First-principles data

* Be8Cd8Si16BiAs31 (P1): r2SCAN, without spin-orbit coupling, over all directions electron effective mass 0.40 m₀
* cubic perovskite strontium metasilicate: HSE06 HSE06 Fermi surface complexity factor for electrons 1, smallest principal electron effective mass (HSE06) 0.34 m₀, HSE06 conduction-band effective mass in the heavy-mass direction 0.34 m₀, minimum vertical separation between the two lowest conduction bands near the CBM (HSE06) 2.67 eV, assured Nv*K* for electrons (HSE06) 1, assured HSE06 electron DOS effective mass 0.34 m₀
* cherepanovite (rhodium monoarsenide), (2 1 0) surface: PBEsol γ_surf 1.1 J m⁻²
* Ga₃SiCN₃ (Pm): r2SCAN+rVV10 net magnetic moment μ 0.0 μB/atom
* cassiterite (tin(IV) oxide): G₀W₀@r2SCAN, before the exciton calculated QP gap Eg (G₀W₀, no e–h interaction) 3.42 eV
* BaAl₂Si₂ (Pnma), (2 0 1) surface: r²SCAN γ_surf 0.8 J m⁻²
* Pt₃₂C (P4̄3m), spin-restricted: r²SCAN formation energy per atom 0.0 eV atom⁻¹
* TbMgGa₃ (Cmcm), (1 7 0) surface: r²SCAN work function 4.0 eV